DFT results

| Crystal | Symmetry | Theory | Remark | Result |
|---|---|---|---|---|
| C$_8$H$_8$ClCuN$_2$ | No. 2 | r2SCAN with spin–orbit coupling | - | r2SCAN band gap with spin-orbit coupling 3.06 eV |
| La$_2$Mn$_3$Cu$_9$As$_7$ | No. 174 | r2SCAN | - | bulk modulus B$_0$ 101 GPa |
| ScRh$_4$Sn$_3$ | No. 139 | r2SCAN | - | d$_{NN}$(Rh–Sn) 2.77 Å; d$_{NN}$(Sc–Rh) 2.81 Å |
| MgO (magnesium oxide) | No. 194 | r2SCAN | - | in-plane (ab) electron effective mass 0.39 m_0; m$_e$* along c 0.63 m_0 |
| Ba$_2$Au$_4$GaSi$_3$ | No. 115 | r2SCAN | - | (ρλ)_max (worst transport axis) 22.7 ×10⁻¹⁶ Ω m² |
| ordered LaSb$_{0.8}$As$_{0.2}$ | No. 139 | r2SCAN+rVV10 | - | optical dielectric constant (real part, 633 nm) 8.6; ε″(633 nm) 8.7 |
| SbP$_2$ | No. 12 | r2SCAN+rVV10 | - | elastic stiffness constant C$_{46}$ -6.4 GPa |
| C36H34N2 | P-1 | HSE06 | - | calculated band gap E$_g$ 2.87 eV |
| MoPd6In | P4/mmm | r2SCAN | metallic, and in good metals electrons carry most of the heat | bulk modulus divided by modulus of rigidity 2.41; longitudinal sound velocity 5.00 km/s; shear sound velocity 2.58 km/s; average speed of sound 2.89 km/s; T$_{Debye}$ 346 K; minimum lattice contribution to the thermal conductivity 0.91 W m-1 K-1 |
| CuP$_4$S$_3$I | No. 64 | r2SCAN+rVV10 | - | calculated volume deformation potential of the minimum direct band gap 2.46 eV; hydrostatic bulk modulus 15.2 GPa |
| KSn$_4$(PO$_4$)$_3$ | No. 161 | r2SCAN | - | n-type DOS effective mass 3.2 m_0; conduction band effective density of states N$_c$ at room temperature 1.4e+20 cm^-3; ΔE to next CB 0.00 eV; hole effective mass 5.9 m_0; hole DOS effective mass 6.4 m_0; effective valence band density of states (300 K) 4.1e+20 cm^-3 |
| Zr$_5$AuZn$_4$ | No. 123 | r2SCAN | - | total DOS at the Fermi energy calculated with SOC 0.42 per eV per atom |
| YScPtAu | No. 216 | r2SCAN | - | spectral position of the reflectivity minimum 430 nm; reflectance at the dip 21 % |
| K$_2$ZrTeSe$_2$ | No. 63 | r2SCAN+rVV10 | - | average volume of potassium atoms by Bader partitioning 23.3 Å³; average volume of zirconium atoms by Bader partitioning 15.3 Å³; average volume of tellurium atoms by Bader partitioning 59.3 Å³; average volume of selenium atoms by Bader partitioning 39.0 Å³ |
| Y$_2$MgSb$_4$ | No. 115 | r2SCAN+rVV10 | - | 4d orbital population per Y atom (occupied states) 2.1; occupied Y 4d band center relative to the Fermi level -2.25 eV; 5s orbital population per Sb atom (occupied states) 1.6; occupied Sb 5s band center relative to the Fermi level -8.98 eV; 5p orbital population per Sb atom (occupied states) 3.8; occupied Sb 5p band center relative to the Fermi level -2.27 eV |
| Rb$_2$Ge$_2$S$_5$ | No. 15 | r2SCAN+rVV10 | - | calculated lowest direct bandgap 2.88 eV |
| In$_2$Sn$_2$S$_5$ | No. 12 | HSE06 | - | calculated lowest direct bandgap 0.61 eV; calculated band gap including spin-orbit coupling 0.60 eV; calculated minimum direct band gap with spin-orbit coupling 0.60 eV |
| Pd5AuBi2 | Pmma | r2SCAN | - | average interband dielectric loss factor ε″ over the 800–2500 nm band 36 |
| Ba12V4O19 | C2/m | HSE06 | - | calculated band gap E$_g$ 0.00 eV |
| Sc2MgFeC | P4/mmm | r2SCAN | - | ε$_2$^inter(0.5 eV) 57; ε$_2$^inter(0.75 eV) 52; ε$_2$^inter(1 eV) 25; ε$_2$^inter(1.25 eV) 15; ε$_2$^inter(1.5 eV) 16; ε$_2$^inter(2 eV) 16 |
| Mg2(Se2O5)(SeO3) | P-1 | r2SCAN | - | energy above the ground-state hull 48 meV atom⁻¹; cohesive energy 4.11 eV atom⁻¹; volumetric mass density 4.04 g/cm³ |
| Ta5Nb4Rh2 | C2/m | r2SCAN | - | R(450 nm) 57 %; R(550 nm) 64 %; R(633 nm) 66 %; R(650 nm) 67 % |
| RhNb3(PO4)6 | R3 | r2SCAN | - | n-type DOS effective mass 8.4 m_0; conduction band effective density of states N$_c$ at room temperature 6.1e+20 cm^-3; ΔE to next CB 0.00 eV; hole DOS effective mass 33 m_0; effective valence band density of states (300 K) 4.8e+21 cm^-3; energy offset between the first and second valence bands 0.00 eV |
| ScNbCr$_4$ | No. 216 | r2SCAN | metallic, and in good metals electrons carry most of the heat | bulk modulus divided by modulus of rigidity 0.93; longitudinal sound velocity 4.64 km/s; shear sound velocity 3.08 km/s; average speed of sound 3.37 km/s; T$_{Debye}$ 407 K; minimum lattice contribution to the thermal conductivity 0.99 W m-1 K-1 |